r2SCAN+rVV10 run on NaTl₃Ce₂S₆ (#12) finished: formation energy relative to the convex hull = 12 meV per atom, cohesive energy per atom = 4.34 eV per atom, mass density = 5.80 g/cm^3, energy of formation including the spin-orbit interaction = -1.358 eV per atom
r2SCAN meta-GGA run on Y₄AuAl₃ (#123) finished: DOS at the Fermi level = 0.52 per eV per atom
r2SCAN+rVV10 run on LiPb₂YSe₄ (#10) finished: volume per atom = 26.0 Å3/atom
r2SCAN meta-GGA run on Ca2Ga (P-62m) finished: absorption cross section per particle volume (C_abs/V) for a small sphere immersed in water, 400 to 700 nm = 36 μm²/μm³, absorption cross section per particle volume (C_abs/V) for a small sphere immersed in water, 700 to 1350 nm = 4.7 μm²/μm³